Simulation summary

[r²SCAN on r²SCAN+rVV10 geometries] β-Si3N4(0001) surface with 6.0 NH2 and 6.0 NH groups per nm², surface N atom (bonded to 2 H and Si, and to Hf of the adsorbate; donating an H bond to N; 0.1 Å above the adsorbate-free surface's top heavy atom; one of 3 alike) beside the adsorbed product of the step N-HfCl3* + N2H4 → N-HfCl2(NHNH2)* + HCl (earlier: HfCl4 binds at N-H and loses Cl as HCl), coverage 0.67 per nm² (remark: the product may have lower forms): ground-state Bader charge of N = -1.65 e, Bader charge on N in the core-hole state, including the charge of the hole = -1.45 e, highest minus lowest initial-state N 1s core-level shift (CLS) among like atoms = 0.57 eV